Computed values

trigonal VBr2 (vanadium(II) bromide) [P-3m1] | PBE+D3(BJ) (remark: not the ground state) | bulk modulus 25 GPa; vs measured: bulk modulus 23.9 GPa
trigonal Al2ScInN4 [P3m1] | PBE | bulk modulus 155 GPa
tetragonal Nb2W2Ta [I4/mmm] | MACE-MPA-0 (machine-learned potential) | bulk modulus 252 GPa
tetragonal ordered GaP0.5Sb0.5 [P-4m2], with the lattice vectors of In2PSb | PBE | bulk modulus 16 GPa
rhombohedral InAuTe2 [R-3m] | PBE | bulk modulus 58 GPa
cubic ordered GaSb0.25P0.75 [P-43m], with the lattice vectors of Al4SbP3 | GFN1-xTB (tight binding) | bulk modulus 98 GPa
LaSi2TaO8 [I-4m2] | PBE | bulk modulus 178 GPa
monoclinic Al8C3Si3 [C2/m] | SevenNet-0 (machine-learned potential) (remark: doubtful: it relaxed to a cell whose proportions differ from the given one's by over 8%) | bulk modulus 83 GPa